Computed values

Crystal  Symmetry  Case  Theory  Remark  Fermi contact term for ⁶⁹Ga [MHz]  Anisotropic part (A∥ − a_iso)/2 of the ⁶⁹Ga hyperfine interaction [MHz]
wurtzite gallium nitride  -  complex formed by a Mg dopant on a Ga site and a Li dopant on a Ga site, charge -1, spin 1, about Cs symmetry, nucleus: Ga with 4 N at 1.92 to 1.96 Å, 5.13 Å from the atom with the most spin  r²SCAN on HSE06 geometries  the isotropic part lacks core polarization; in a test radical the isotropic part was over 25% off the all-electron value  -47.9  1.13
zinc-blende GaP  F-43m  Cd on Ga's site next to a vacancy of P, charge +1, spin 1/2, about Cs symmetry, nucleus: Ga with 3 P at 2.32 Å, with the most spin, mean of 2 alike  PBEsol on HSE06 geometries  this charge is never the stable one; the isotropic part lacks core polarization  69.1  31.8
monoclinic gallium oxide  -  complex formed by a Zn dopant on a Ga site and a C dopant on an O site, charge 0, spin 1/2, on the Ga site with 4 O at a mean 1.84 Å and the O site with 3 Ga at a mean 1.87 Å, about C1 symmetry, nucleus: Ga with 4 O at 1.92 to 2.18 Å and 1 C at 2.00 Å, 2.0 Å from the atom with the most spin  HSE  the isotropic part lacks core polarization  -74.7  4.82
zinc-blende gallium arsenide  F-43m  complex formed by a N dopant on an As site and Ga on the As site, charge 0, spin 1, about Cs symmetry, nucleus: Ga with 3 As at 2.46 to 2.47 Å and 1 Ga at 2.48 Å, 2.48 Å from the atom with the most spin  DD-PBE0 on HSE06 geometries  the ground state is unsure; the isotropic part lacks core polarization  82.2  10.2